pristine TiN(100), reaction [C4H9S]* + ZnEt2 → Et* + [C4H9S]ZnEt (ZnEt2 = diethylzinc) at a full inhibitor layer of butanethiol (bound by BuSH → C4H9S* + ½ H2; 5.6 per nm²), less one molecule per cell,, 1.78 nm² supercell
functional: rev-vdW-DF2//r²SCAN+rVV10
remark: not checked against measurements; the reference layer relaxed to a lower form
transition-state energy relative to the separated reactants: 0.61 eV
energy barrier with respect to the adsorbed state: 1.04 eV
reaction energy to the adsorbed products, relative to the separated reactants: 0.47 eV
overall reaction energy, separated reactants to separated products: 1.10 eV